Simulation summary

r2SCAN shifted to the HSE06 gap predicts that orthorhombic (H3O)BePO4 [Pna2_1, #33] has a refractive index along the a axis at 589 nm of 1.59, a refractive index for 589 nm light polarised parallel to the b-axis of 1.54 and a refractive index at 589 nm for light polarized along c of 1.55.